Calculated properties

| Compound | Symmetry | Theory | Electron effective mass [m_e] |
|---|---|---|---|
| Sr2SeS5 | P1 | mTASK | 0.60 |